Simulation summary

crystal  symmetry  case  functional  remark  result
β-silicon nitride  P6$_3$/m  $\mathrm{Mg_{Si}}$–$\mathrm{Ti_{Si}}$, charge -1, spin 1/2, about C1 symmetry, nucleus: N with 3 Si at 1.74 to 1.76 Å, 2.86 Å from the atom with the most spin  r2SCAN on HSE06 geometries  in a test radical the isotropic part was over 25% off the all-electron value  isotropic part of the nitrogen-14 hyperfine tensor 6.97 MHz; nitrogen-14 anisotropic hyperfine parameter (A∥ − a)/2 4.94 MHz
GaN (gallium nitride)  -  $\mathrm{Li_{Ga}}$–$\mathrm{H_{i}}$, charge +1, spin 1, about Cs symmetry, nucleus: N with 4 Ga at 1.94 to 1.96 Å, 3.0 Å from the atom with the most spin, mean of 2 alike  PBEsol on HSE06 geometries  -  isotropic part of the nitrogen-14 hyperfine tensor 1.05 MHz; nitrogen-14 anisotropic hyperfine parameter (A∥ − a)/2 1.49 MHz; C$_Q$(¹⁴N) 0.22 MHz; Voronoi spin population of the atom 0.062 electrons
wurtzite AlN  P63mc  Li on Al's site next to Sc on Al's site, charge -1, spin 1/2, about Cs symmetry, nucleus: N with 4 Al at 1.89 to 1.91 Å, 2.89 Å from the atom with the most spin, mean of 2 alike  PBEsol on HSE06 geometries  -  isotropic part of the nitrogen-14 hyperfine tensor 2.46 MHz; nitrogen-14 anisotropic hyperfine parameter (A∥ − a)/2 2.35 MHz; C$_Q$(¹⁴N) -0.13 MHz; Voronoi spin population of the atom 0.044 electrons
hexagonal boron nitride  -  $\mathrm{C_{N}}$–$\mathrm{H_{i}}$, at the measured lattice, charge -1, spin 1/2, about C3v symmetry, nucleus: N with 3 B at 1.43 to 1.48 Å, 2.3 Å from the atom with the most spin, mean of 3 alike  r2SCAN on HSE06 geometries  this charge is never the stable one; in a test radical the isotropic part was over 25% off the all-electron value  isotropic part of the nitrogen-14 hyperfine tensor 4.79 MHz; nitrogen-14 anisotropic hyperfine parameter (A∥ − a)/2 0.92 MHz